First-principles data

We ran DFT-r2SCAN on CaO (Fm-3m) (in shear on (110) along [1-10], other stresses relaxed) and found that its true shear stress (at 1.4% shear strain) is 1.20 GPa, its true shear stress (at 3.5% shear strain) is 2.96 GPa, its true shear stress (at 7% shear strain) is 5.69 GPa and its true shear stress (at 10.5% shear strain) is 8.04 GPa. We ran RPBE on ZrN (Fm-3m) (in shear on (110) along [001], other stresses relaxed) and found that its true shear stress (at 21% shear strain) is 27.4 GPa, its true shear stress (at 24.5% shear strain) is 32.3 GPa, its true shear stress (at 28% shear strain) is 36.9 GPa and its true shear stress (at 31.5% shear strain) is 41.1 GPa. We ran DFT-PBEsol on ZrC (Fm-3m) (in shear on (111) along [11-2], other stresses relaxed) (remark: past the first instability in r2SCAN) and found that its true shear stress (at 38.5% shear strain) is 50.2 GPa, its true shear stress (at 42% shear strain) is 50.9 GPa, its true shear stress (at 45.5% shear strain) is 50.8 GPa and its true shear stress (at 49% shear strain) is 49.4 GPa. When ScN (Fm-3m) (fully relaxed (001)[110] shear deformation) is calculated with RPBE (remark: past the first instability in r2SCAN), the true shear stress (at 21% shear strain) is 25.6 GPa, the true shear stress (at 24.5% shear strain) is 26.1 GPa and the true shear stress (at 28% shear strain) is 25.2 GPa.